Crystal  Case  Functional  Remark  Isotropic ¹H hyperfine coupling [MHz]  Principal ¹H hyperfine value (smallest in size) [MHz]  Principal ¹H hyperfine value (middle in size) [MHz]  Principal ¹H hyperfine value (largest in size) [MHz]
InGaZnO4 in a low-density amorphous state at 5.24 g/cm³  H atom (neighbours Ga at 1.65 Å (which has 4 O), Zn at 1.75 Å (3 O); nearest O at 2.80 and 2.82 Å) at an O vacancy holding one H (charge 0; as H on metal; the missing O was bonded to 1 In, 1 Ga and 1 Zn; nearest metals Ga at 1.7 Å, Zn at 1.9 Å, Zn at 2.9 Å, In at 3.1 Å and In at 3.6 Å)  LAK on r2SCAN geometries  not checked against measurements; a learned potential made the glass; it may ionize in a larger cell  8.5  7.7  8.1  9.7